hexagonal Y2O2S (P-3m1) by HSE06 -> computed E_g^dir 4.39 eV
SrS3 (P-42_1m) by HSE06 -> formation enthalpy -1.10 eV/atom
LiPdH (P4/mmm) by GGA-PBEsol -> formation enthalpy -0.42 eV/atom
RbAg3Nb4O12 (Pm) by r²SCAN -> mass per unit volume 6.35 g/cm^3, ΔE vs. competing phases 38 meV per atom, atomisation energy per atom 5.68 eV/atom
Ag2Zn5P2I6 (I-42m), temperature: 300 by Boltzmann equation in PET-MAD, on a structure that the potential relaxed and DFT didn't -> average lattice thermal conductivity at room temperature from the Boltzmann transport equation with a machine-learned potential 0.53 W/(m K), lattice thermal conductivity along the most conductive direction at room temperature from the Boltzmann transport equation with a machine-learned potential 0.54 W/(m K), phonon thermal conductivity κ_ph in the direction where it is lowest, from the Boltzmann equation with an ML potential at room temperature 0.52 W/(m K), anisotropy factor κ_lat(max)/κ_lat(min) at room temperature from the BTE with MLIP force constants 1.04, MLIP-BTE average κ_lat at room temperature with no isotope scattering 0.54 W/(m K), average phonon linewidth as a percentage of frequency at room temperature from a BTE calculation with a machine learning potential (MLP) 3.4 %
LuSF (P4/nmm), temperature: 300 by r²SCAN -> lattice thermal conductivity along the most conductive direction at room temperature (BTE, r2SCAN) 5.07 W/(m K), 300 K lattice thermal conductivity (LTC) in the lowest-κ direction from r2SCAN Boltzmann transport calculations 3.72 W/(m K), κ_L,max/κ_L,min at room temperature (r2SCAN, BTE) 1.36, average lattice thermal conductivity κ_L at room temperature without isotope scattering (Boltzmann transport equation, r2SCAN) 4.63 W/(m K), mean fractional phonon linewidth ⟨Γ/ω⟩ at room temperature from r²SCAN 2.8 %, r2SCAN BTE coherent share of κ_lat at room temperature 5 %
KNH2 (P2_1/m) by r2SCAN+D3 -> mass per unit volume 1.81 g/cm^3, ΔE vs. competing phases -108 meV per atom [experiment: density 1.62 g/cm³]
HfPdAs (P-62m) by r²SCAN -> mass per unit volume 11.73 g/cm^3, ΔE vs. competing phases 111 meV per atom, atomisation energy per atom 5.27 eV/atom, N(E_F) 0.55 per eV per atom
Zn(NO3)2 (Pa-3) by r2SCAN+rVV10 -> atomic volume 11.4 Å³/atom
CsBr3 (Pnma) by time-dependent r2SCAN -> energy of the dominant peak in the electron energy-loss spectrum from time-dependent DFT 21.0 eV
Tl4SnSe3 (I4/mcm) by r2SCAN+rVV10 -> width of the photon-energy range with indefinite permittivity 0.00 eV, metric chroma (C*) 4, L* value 76, CIELAB a* 0.00, CIE 1976 colour parameter b* -4, solar-weighted absorptance of a planar surface 52 %
CaCeV2O8 (I-4m2) by r2SCAN+rVV10 -> formation enthalpy -3.12 eV/atom
spinel CdGa2O4 (Fd-3m) by DD-r2SCANH with spin-orbit coupling -> excess of the smallest direct bandgap over the fundamental bandgap at the DD-r2SCANH level 0.08 eV
Na2ZnTe2 (Ibam) by r2SCAN+rVV10 -> computed band gap 1.92 eV
K5Ti3O6F5 (P2_1/m) by r2SCAN+rVV10 -> mass per unit volume 3.27 g/cm^3, ΔE vs. competing phases 20 meV per atom, atomisation energy per atom 5.31 eV/atom
KSbS2 (C2/c) by r2SCAN+rVV10 -> frequency of the lowest Γ-point optical mode 52 1/cm, maximum phonon frequency ω_max at Γ (with NAC) 346 1/cm